Computed values

Compound & Symmetry & Case & Method & Remark & Work function [eV] \\
\hline
monoclinic Nb2Te3 & C2/m, No. 12 & (100) facet, 12.4 Å film & v2-sregTM & - & 4.64 \\
tetragonal TiNiAg & I4mm, No. 107 & (110) facet, 6.7 Å film & HSE06 & - & 4.40 \\
Ta5W4Zn & - & thin film exposing the (101) face, about 13 Å thick ({510} on the underlying cubic axes), with V for the outermost Ta & HSE06 & doubtful & 3.81 \\
rhombohedral CaC6 & - & (10-10) facet, 6.2 Å film & HSE06 & doubtful & 3.29 \\
TiVC2 & - & thin film exposing the (11-20) face, about 7 Å thick (on the ordered crystal's own axes), with W for the outermost V & r²SCAN & - & 4.13 \\
Mg2Zn2Al & - & (100) film, about 13 Å thick (on the ordered crystal's own axes) & mBEEF & - & 3.89 \\
orthorhombic Ti3Pt2NiSi3 & Imm2, No. 44 & (100) facet, 8.1 Å film & r²SCAN+rVV10 & - & 4.23 \\
orthorhombic Ni6GaAl5 & Cmmm, No. 65 & (010) facet, 12.2 Å film & HSE06 & - & 4.83 \\
HfAu2Zn & - & thin film exposing the (110) face, about 9 Å thick & PBEsol & - & 4.67 \\
MgIn8 & - & (001) film, about 10 Å thick, with Al for the outermost In & HSE06 & - & 4.09 \\
YNbN2 & Pnma & (100) surface, 8.4 Å film & PBEsol & doubtful: this method may have relaxed the cell to another structure than the given one & 3.87 \\
Nb5WMn4 & P4/mmm & (101) surface, 12.0 Å film & r²SCAN & - & 3.93 \\
tetragonal Fe4Pt4Ni & I4/mmm, No. 139 & (100) facet, 16.1 Å film & HISS & - & 4.32 \\
tetragonal ZrAu & P4/nmm, No. 129 & (110) facet, 12.4 Å film & HSE06 & - & 4.30 \\
orthorhombic ZrCoSi & Pnma, No. 62 & (100) facet, 6.4 Å film & r²SCAN+rVV10 & - & 4.70 \\
tetragonal YPtAu2 & I4/mmm, No. 139 & (100) facet, 4.1 Å film & SOGGA & - & 4.02 \\